Computed values

[LDA] NbTa₂ in Fmmm: repulsion by spin fluctuations μₛ = 0.18
[LDA] ScCo in Pm-3m: repulsion by spin fluctuations μₛ = 0.50